DFT results

## Te2Se (C2)
r2SCAN+rVV10 results
volume: 31.4 Å³/atom

## YWN3 (Pna21)
HSE results
calculated band gap: 1.67 eV